{"formula": "gas-phase reaction Fe(vtms)(CO)4 → Fe(CO)4 + SiMe3(vinyl)", "case": "vtms: vinyltrimethylsilane", "xc": "a collision-limit estimate on ωB97M-V//PBE0-D3(BJ)", "remark": "not checked against measurements; unsure, as CCSD(T) disagrees; a ground state's spin is unsure", "log10 of an upper bound on the high-pressure rate constant in s⁻¹ (200 °C)": 8.6, "log10 of an upper bound on the high-pressure rate constant in s⁻¹ (300 °C)": 10.8, "log10 of an upper bound on the high-pressure rate constant in s⁻¹ (400 °C)": 12.4}
{"formula": "amorphous InGaZnO₄", "case": "Ga atom (bonded to 5 O and 1 H; to 6 O without the defect; 2.07 Å from the defect) at an O vacancy holding one H (charge -1; as H on metal; the missing O was bonded to 2 In, 1 Ga and 1 Zn; nearest metals Zn at 1.6 Å, Ga at 2.2 Å, In at 2.4 Å, Ga at 3.1 Å and In at 3.3 Å)", "xc": "HSE06 on r²SCAN geometries", "remark": "such values missed their lab check; a learned potential made the glass; metals trap two of the electrons, and in HSE06 such forms are almost never as stable as charge +1", "quadrupole coupling C_Q of ⁷¹Ga [MHz]": 20.2}
{"formula": "polar orthorhombic (Pca21) Hf0.5Zr0.5O2 with La on 6.25% of the cation sites, Ge on 3.12% of the cation sites and compensating vacancies on 1.56% of the O sites", "case": "stress-free, one quasi-random Zr15Hf14La2GeO63 cell, uniform polarization reversal through the tetragonal structure", "xc": "DFT (LDA)", "remark": "the same calculation in r2SCAN+rVV10 missed its lab check; includes an atom's hop to another site; real films switch at far lower fields", "intrinsic coercive field from the path's steepest slope (forward) [MV/cm]": 15.5, "intrinsic coercive field from the path's steepest slope (backward) [MV/cm]": 7.9}
{"formula": "β-Si3N4(0001) with 6.0 NH2 and 6.0 NH per nm²", "case": "etch step (*N)2(*NH)Si(SH) + HF(g) → (*N)2SiF(SH) + *NH2 (HF breaking the Si-N back bond (to *NH)), 1.50 nm² cell", "xc": "RPBE//r²SCAN+rVV10", "remark": "r2SCAN+rVV10 missed its lab check on barriers", "activation barrier (from the adsorbed state) [eV]": 2.29, "transition-state energy (relative to the separated reactants) [eV]": 1.89, "reverse barrier (from an intermediate) [eV]": 0.86}
{"formula": "methylated a-SiO₂ (SiOCH model) with 2.8 Si-CH₃ and 1.4 OH per nm²", "case": "tetrakis(ethylmethylamido)hafnium adsorbed, 1.45 nm² surface unit cell", "xc": "rev-vdW-DF2//r²SCAN+rVV10", "remark": "not checked against measurements; one patch of a glass that a learned potential made; the slab may have a lower form", "molecular adsorption energy (negative if bound) [eV]": -0.99}
{"formula": "H₂ adsorbed on Ir(111) with an F precoverage of 13.6 nm⁻²", "case": "1.03 nm² surface supercell", "xc": "rev-vdW-DF2", "remark": "this method missed its lab check on clean surfaces", "adsorption energy (negative if bound) [eV]": -0.85}
{"formula": "C₂H₂ adsorbed on RhSi(011) (MnP type, b < a < c setting) with Si termination", "xc": "RPBE//rev-vdW-DF2", "remark": "the same calculation in rev-vdW-DF2 missed its lab check on binding energies", "harmonic free energy of adsorption at 10 Pa (200 °C) [eV]": -0.32, "harmonic free energy of adsorption at 10 Pa (300 °C) [eV]": -0.05, "harmonic free energy of adsorption at 10 Pa (400 °C) [eV]": 0.21}
{"formula": "He + Sn system (two neutral atoms in free space)", "case": "lowest-lying state found, taken as positive with the positive pole at Sn", "xc": "scalar-relativistic r²SCAN", "dipole moment (0.8 Å apart) [D]": -2.52, "dipole moment (0.9 Å apart) [D]": -2.51, "dipole moment (1 Å apart) [D]": -2.37, "dipole moment (1.1 Å apart) [D]": -2.21, "dipole moment (1.2 Å apart) [D]": -2.04, "dipole moment (1.3 Å apart) [D]": -1.86}
{"formula": "O-substituted monolayer MoS₂ (0.7 S replaced per nm², 2 O per replaced S)", "case": "reaction S(surface) + 2 H2O(g) → 2 O(surface) + H2S(g) + H2(g), surface unit cell of 1.40 nm²", "xc": "HSE06//r²SCAN+rVV10", "remark": "not checked against measurements", "mean reaction energy (from zero up to this coverage) [eV]": 3.67}
{"formula": "anion-doped polar o-HfO₂ with 3.12% of the anion sites occupied by N and 1.56% of the O sites vacant as charge compensation", "case": "Hf₃₂O₆₁N₂ supercell, cell shape and volume relaxed to zero stress", "xc": "DFT-PBEsol", "remark": "not checked against measurements", "lattice constant a [Å]": 5.224, "lattice constant b [Å]": 5.020, "lattice constant c [Å]": 5.060}
{"formula": "wurtzite Al₀.₆₇Sc₀.₃₃N(0001) capacitor with short-circuited Pt(111) electrodes", "case": "8 cation planes thick, ordered alloy with zigzag chains of the rarer cation, at +1% biaxial strain, fcc Pt strained to fit the film, abrupt single-domain model, planes counted from the interface that the polarization points away from", "xc": "r²SCAN+rVV10", "remark": "not checked against measurements", "mean cation Bader charge in cation plane 7 [e]": 2.23, "mean cation Bader charge in cation plane 8 [e]": 2.19}
{"formula": "cyclo-C(C)CCHCHCHCH adsorbed on Ru(101̄5)", "xc": "r²SCAN+rVV10//rev-vdW-DF2", "remark": "the same calculation in rev-vdW-DF2 missed its lab check", "formation energy (against CH4(g) and H2(g)) [eV]": 6.28}
{"formula": "free-standing (10-10) film of 4 cation layers cut from hexagonal (P-3m1) La2O3", "case": "3.9 x 3.9 x 6.1 Å reference cell for hkl, uncovered surfaces", "xc": "r²SCAN+rVV10", "remark": "not checked against measurements; it may have no barrier to the lower form; only metastable; the k-mesh can miss a band edge", "electron affinity (from the bulk band edge, face with the higher vacuum level) [eV]": 1.33, "electron affinity (from the bulk band edge, face with the lower vacuum level) [eV]": 1.30}
{"formula": "dissociation of gaseous WCl(NH₂) into WCl and NH₂", "xc": "PBE0-D3(BJ)//ωB97X-D3(BJ)", "remark": "not checked against measurements; a ground state's spin is unsure", "bond dissociation energy at 0 K [eV]": 4.12}
{"formula": "short-circuited VN(111)/Pca2_1-ZrO₂(001)/VN(111) heterostructure with each electrode terminated by its N plane", "case": "8 cation planes thick, rock-salt VN strained to fit the film, abrupt single-domain model, polarization counted from cubic fluorite, at the interface that the polarization points toward", "xc": "r²SCAN+rVV10", "remark": "not checked against measurements; the electrode is strained by up to 5.0%; an electrode reconstructed; the film reconstructed here", "areal density of contacts from the film's Zr to the electrode's V [per nm²]": 26.3, "shortest length of contacts from the film's Zr to the electrode's V [Å]": 2.99, "mean length of contacts from the film's Zr to the electrode's V [Å]": 3.37}
{"formula": "amorphous In-Ga-Zn oxide (In:Ga:Zn = 4:1:1)", "case": "O atom (bonded to 2 In and 2 Zn at 1.91 to 2.28 Å), defect-free, quenched sample 4", "xc": "DFT-r2SCAN", "remark": "such values missed their lab check; a learned potential made the glass", "quadrupole coupling C_Q of ¹⁷O [MHz]": 2.04, "field-gradient asymmetry η": 0.26}
{"formula": "a 3-atom Mn cluster on bare AlN(10-10)", "case": "lowest form found, unreacted with the surface", "xc": "r²SCAN+rVV10", "remark": "this method missed its lab check; the flat form isn't level", "binding energy per atom against isolated adatoms (positive if bound) [eV]": 0.18, "binding energy per atom against free atoms (positive if bound) [eV]": 2.45}
{"formula": "the gas-phase dissociative electron attachment e⁻ + CF3CH=CF2 → CF3CHCF⁻ + F", "case": "parent molecule: 1,1,3,3,3-pentafluoropropene", "xc": "ωB97M-V//ωB97X-D3(BJ)", "remark": "not checked against measurements", "thermochemical threshold energy at 0 K [eV]": 3.08}
{"formula": "gas-phase dissociation As2 → As + As", "case": "parent molecule: diarsenic", "xc": "r²SCAN-D4//ωB97X-D3(BJ)", "remark": "not checked against measurements", "bond dissociation energy at 0 K [eV]": 3.85}
{"formula": "gas-phase dissociative ionization e⁻ + SiMe2(OEt) → SiMe2⁺ + OEt + 2 e⁻", "xc": "ωB97M-V//ωB97X-D3(BJ)", "remark": "not checked against measurements; a structure keeps a stray imaginary mode", "thermochemical threshold energy at 0 K [eV]": 11.31}
{"formula": "the gas-phase ion-pair formation e⁻ + WOCl4(AsH3) → WCl4(AsH3)⁺ + O⁻ + e⁻", "xc": "ωB97M-V//ωB97X-D3(BJ)", "remark": "not checked against measurements", "thermochemical threshold energy at 0 K [eV]": 11.94}
{"formula": "bare TiSi₂(001) in the C54 phase", "case": "HfCl4 adsorbed on a full inhibitor layer of aniline (bound by aniline → C6H6N* + H*; 4.5 per nm²), less one molecule per cell,, 1.57 nm² surface unit cell", "xc": "transition-state theory on optB88-vdW//r²SCAN+rVV10", "remark": "not checked against measurements; the slab has a lower form; with estimated vibrations", "Arrhenius activation energy of molecular desorption (250 °C) [eV]": 0.71, "log10 of the rate constant of molecular desorption in s⁻¹ (150 °C)": 9.1, "log10 of the rate constant of molecular desorption in s⁻¹ (250 °C)": 10.8, "log10 of the rate constant of molecular desorption in s⁻¹ (350 °C)": 11.9}
{"formula": "Al + Re system (two neutral atoms in free space)", "case": "lowest state found, head-on (180° c.m. scattering), c.m. energies", "xc": "scalar-relativistic CCSD(T)", "remark": "not checked against measurements; lacks spin-orbit coupling, which matters here", "distance of closest approach (at 1 eV) [Å]": 1.915, "distance of closest approach (at 3 eV) [Å]": 1.786, "distance of closest approach (at 10 eV) [Å]": 1.566, "distance of closest approach (at 30 eV) [Å]": 1.316, "distance of closest approach (at 100 eV) [Å]": 1.033}
{"formula": "SiCl4 adsorbed on fluorinated MgO(111), with 13.1 bridging F per nm²", "case": "non-dissociative adsorption, θ = 1.09 nm⁻²", "xc": "RPBE-D3//r²SCAN+rVV10", "remark": "not checked against measurements", "adsorption energy (negative if bound) [eV]": -0.39}
{"formula": "zincblende SiGe", "case": "vanadium interstitial, ordered alloy, ground-state structure in each charge state", "xc": "DD-r²SCAN", "remark": "the spin is unsure; not checked against measurements", "transition level above valence band (+1/0) [eV]": 0.86, "pressure coefficient of the transition level's height above the valence band (+1/0) [meV/GPa]": -35, "pressure coefficient of the transition level's depth below the conduction band (+1/0) [meV/GPa]": 18}
{"formula": "Pd (palladium)", "sg": "#225", "case": "substitutional W (Pd site) at the 1/2⟨110⟩ dislocation of edge character, dislocation with b = 1/2⟨110⟩ lying along ⟨112⟩ in the (111) slip plane, defect–image distance 9.5 Å along the line", "xc": "DFT-PBEsol", "remark": "the same calculation in r2SCAN missed its lab check; only the best place tried, as it's hardly bound or is repelled", "binding energy to the dislocation (positive if they attract) [eV]": -0.04}
{"formula": "bare Si(100) p(2×2) surface with tilted dimers", "case": "surface Si atom (bonded to 3 Si, and to O of the adsorbate; 0.5 Å below the adsorbate-free surface's top heavy atom) beside intact adsorbed W(CO)6, surface concentration Γ = 0.85 nm⁻²", "xc": "r²SCAN+rVV10", "remark": "at best metastable, as a reacted form is lower", "shortest bond length Si-Si [Å]": 2.33, "longest bond length Si-Si [Å]": 2.35, "bond length Si-O (to the adsorbate) [Å]": 1.83}
{"formula": "bixbyite yttrium oxide", "case": "fluorine substituting for oxygen (FO), μi = μi(pure element) for every species", "xc": "r²SCAN with HSE06 band edges", "remark": "not checked against measurements", "formation energy with Fermi level in mid gap [eV]": -1.13, "most stable charge with Fermi level in mid gap [e]": 1}
{"formula": "aqueous conversion of [GeCl(H2O)2]⁺ (trigonal pyramidal, singlet) to [GeCl(H2O)3]⁺ (seesaw, singlet)", "case": "balanced with H2O(l)", "xc": "LC-ωPBE-D3(BJ)/SMD//B3LYP-D4 with no outer waters", "remark": "not checked against measurements", "standard Gibbs energy change at 25 °C [kJ/mol]": 9.0}
{"formula": "gas-phase ion-pair formation e⁻ + MoCl3(NEtMe) → MoCl2(NEtMe)⁺ (rearranged) + Cl⁻ + e⁻", "xc": "B2GP-PLYP-D3(BJ)//ωB97X-D3(BJ)", "remark": "not checked against measurements; spin-contaminated", "thermochemical threshold energy at 0 K [eV]": 7.61}
{"formula": "attack by HF(aq) on the SiON model cluster Si(NHSiH₃)(OSiH₃)(OH)-OSiH₃ with rupture of the Si–O bond", "case": "explicit solvation by 3 further H2O, 1 mol dm⁻³ etchant, by an associative mechanism", "xc": "LC-ωPBE-D3(BJ)/SMD//B3LYP-D4", "remark": "this method missed its lab check", "Gibbs energy barrier at 25 °C (largest rise from the reactants or any minimum reached first) [kJ/mol]": 56.9, "log10 of the Eyring rate per bond in s⁻¹ (25 °C, 1 mol/L of etchant)": 2.8}
{"formula": "monoclinic Hf₀.₅Zr₀.₅O₂, space group P21/c, doped with strontium (3.12% of cation sites) and containing 1.56% compensating oxygen vacancies", "case": "in-plane lattice fixed to the polar phase's (001) plane at 0% biaxial strain, most stable orientation of this phase, one Zr₁₆Hf₁₅SrO₆₃ special quasirandom structure", "xc": "DFT (LDA)", "remark": "not checked against measurements", "computed band gap (counting any defect levels) [eV]": 3.7}